monoclinic benzene (C6H6) (P21/c), at 1.5 GPa / r2SCAN+D3(BJ) (remark: without LO-TO splitting) / maximum zone-center phonon frequency (no LO-TO splitting): 3213 cm-1
RuTa5 (C2/m), biaxially strained by -0.5% in the (001) plane / PBEsol / calculated E_g: 0.00 eV
CaZnGe (P63/mmc) / LDA / E_form: -0.58 eV atom⁻¹
GaNi9Sc2 (P4/mmm), biaxially strained by +2.4% in the (001) plane / r2SCAN (remark: doubtful) / average volume per atom: 12.2 A^3/atom
InAl5Rb4 (Imm2), (001) plane strained biaxially by +2%, remaining dimensions unchanged / HSE06 / calculated min. direct gap: 0.639 eV
GaIn3As3P (P4/mmm), biaxially strained by -2.4% in the (001) plane / mTASK / N(E) within ~0.2 eV of E_F: 0.441 states/eV per atom
TaYMgPbO6 (F-43m) / SevenNet-l3i5 (machine-learned potential) / average volume per atom: 12.8 A^3/atom
CCl3F3Ge (C2/m), [100] axis strained uniaxially by +2% / r2SCAN+D3(BJ) / total energy per atom referenced to zero strain: 0.326 meV/atom / axial stress under uniaxial loading (tensile positive): 0.221 GPa
PdNiY2Ge (Imm2) / PET-OMat-S (machine-learned potential) / G_Hill: 29.29 GPa / isotropic Young's modulus in the Voigt–Reuss–Hill (VRH) scheme: 79.55 GPa / ν (Hill average): 0.358 / polycrystalline longitudinal sound velocity: 4.344 km/s / shear sound speed (polycrystalline): 2.043 km/s / θ_D from the mean sound velocity: 253.6 K
CdAg7 (Fm-3m) / r2SCAN (remark: doubtful) / G_Hill: 18.11 GPa / isotropic Young's modulus in the Voigt–Reuss–Hill (VRH) scheme: 51.22 GPa / c11: 110.5 GPa / c44: 30.51 GPa / ν (Hill average): 0.414 / polycrystalline longitudinal sound velocity: 3.477 km/s
Al3NiCo (Imm2), biaxially strained by -0.5% in the (100) plane / PBEsol / N(E) within ~0.2 eV of E_F: 0.596 states/eV per atom / total energy per atom referenced to zero strain: 0.573 meV/atom / mean in-plane stress σ_∥ (positive = tensile): -1.336 GPa
SnSc3 (Pm-3m) / PBEsol / c44: 43.44 GPa / ν (Hill average): 0.296 / polycrystalline longitudinal sound velocity: 4.880 km/s / shear sound speed (polycrystalline): 2.627 km/s / θ_D from the mean sound velocity: 312.1 K
Ga3Al2P3As2 (R3m) / PET-OMAD-S (machine-learned potential) / c44: 36.25 GPa / ν (Hill average): 0.266 / estimated Vickers hardness (empirical correlation): 6.218 GPa / polycrystalline longitudinal sound velocity: 5.713 km/s / shear sound speed (polycrystalline): 3.226 km/s / θ_D from the mean sound velocity: 385.8 K
SnAs4Se7 (P-3m1), [11-20] axis strained uniaxially by +1.2% / r2SCAN+rVV10 / strain averaged over the two transverse directions: -0.386 %
PdAgGa2 (P4/mmm) / r2SCAN / E_form: -0.22 eV atom⁻¹
Ga5FeY (P4/mmm) / PBEsol / lowest optical-branch frequency at the BZ center (negative for an imaginary mode): 87.20 cm-1